Computed values

At the PBEsol level, ScZn4As2 [P42/mnm] shows a volume of 17.4 Å³ per atom.

According to r²SCAN, BaZrPd2Sb2 [#164] (-3% biaxial strain parallel to (0001)) has a volume of 24.2 Å³ per atom.

According to PBEsol, AlAgF6 [#148] (uniaxial [0001] strain of -3%) has a volume of 11.9 Å³ per atom.

According to r²SCAN, MoIr3Pt4 [I4/mmm] (on the lattice of MoCo3Pt4) has a reflectance at 589 nm of 73.56 %, a refractive index at 589 nm of 3.130, an extinction coefficient at 589 nm of 5.505, a refractive index at 193 nm of 1.089 and an extinction coefficient at 193 nm of 2.090.

According to HSE06, RbNa2Bi [#225] has a theoretical smallest direct gap of 0.556 eV.

According to PBEsol, Cr6InSi [#200] (remark: without LO-TO splitting) has a highest zone-center phonon of 382 cm⁻¹.

According to PBEsol, Ti5ZnSi2 [#139] has a volume of 14.8 Å³ per atom.

At the PBEsol level, titanium monosulfide [#187] shows a density of states within about 0.2 eV of the Fermi level of 0.189 states/eV per atom, a mean Fermi velocity of 2.224 10⁵ m/s, a shear modulus (Hill average) of 112.2 GPa, a Young's modulus (Hill average) of 271.6 GPa, an elastic constant C11 of 248.8 GPa and an elastic constant C12 of 87.26 GPa.

At the PBEsol level, BaSiN2 [#122] shows a formation energy of -1.23 eV per atom.

At the PBEsol level, BaYbFe4O7 [#82] (remark: 4f moments left out) shows a magnetic moment of 1.38 μB per atom.

According to TASK, CaFeOTe [P21/m] (+2% biaxial strain in the (001) plane) has a largest spin moment on one atom of 3.569 μB.

At the r²SCAN level, Co5CuAl4 [#123] (at 10 GPa) shows a lattice constant a of 2.790 Å, a lattice constant c of 13.80 Å, a density of 7.208 g/cm³, a mean distance to the nearest neighbour of 2.400 Å, a shortest distance from Al to its first shell of neighbours of 2.391 Å and a longest distance from Al to its first shell of neighbours of 2.794 Å.